Simulation summary

Compound  Case  Theory  Remark  C_Q(⁷¹Ga) [MHz]
amorphous InGaZnO4 (cooled at 3 K/ps)  Ga atom (bonded to 4 O; 3.58 Å from the defect) at an O vacancy (charge +2; the missing O was bonded to 1 In, 1 Ga and 2 Zn; nearest metals Zn at 2.1 Å, In at 2.2 Å, Zn at 2.3 Å, Ga at 2.6 Å and Ga at 3.6 Å)  HSE06 on r²SCAN geometries  such values missed their lab check; a learned potential made the glass; includes a lasting rearrangement of the glass  -6.7